Computed values

Calculations on the HfI4 + SiH2Cl2 → HfClI3 + SiH2ClI ligand-exchange transition state in the gas phase (singlet path) with ωB97X-D3(BJ) yield a breaking Hf–I bond length of 2.79 Å, a Hf-I Mayer bond order (breaking bond) of 0.76, a breaking Si–Cl bond length of 2.30 Å, a Si-Cl Mayer bond order (breaking bond) of 0.69, a Hf···Cl separation in the nascent bond of 2.58 Å and a Mayer bond order of the incipient Hf···Cl bond of 0.53.